First-principles data

At the r2SCAN+rVV10 level, interstitial Co in 1T-HfS2 [P-3m1] shows a closest cobalt–sulfur distance, charge state +2 of 2.50 Å, a closest cobalt–sulfur distance, charge state +1 of 2.51 Å and a closest cobalt–sulfur distance, charge state -1 of 2.18 Å. According to hybrid DFT (HSE06), Co on Zn's site in zinc-blende ZnS [F-43m] has a closest cobalt–sulfur distance, charge state 0 of 2.32 Å, a displacement of Co from the lattice site in charge state 0 of 0.02 Å, a closest cobalt–sulfur distance, charge state -1 of 2.29 Å and a displacement of Co from the lattice site in charge state -1 of 0.13 Å.